{"formula": "ScTi₂N₂", "sg": "R3̄m", "xc": "r²SCAN", "phonon-limited resistivity at 300 K along the best direction in r2SCAN [μΩ cm]": 37.14, "ratio of the highest to the lowest resistivity by direction in r2SCAN": 1.09, "phonon-limited resistivity at 77 K by Ziman's formula in r2SCAN [μΩ cm]": 2.41, "rise of the phonon-limited resistivity with temperature at 300 K in r2SCAN [% per K]": 0.448, "Drude lifetime of the electrons at 300 K in r2SCAN [fs]": 12.6, "plasma energy in r2SCAN [eV]": 3.19}